Computed values

Task: estimate the DFT-PBEsol result for intermetallic AuPdSn2 (space group P3m1, #156).
Answer: density of states within about 0.4 eV of the Fermi level 0.376 states/eV per atom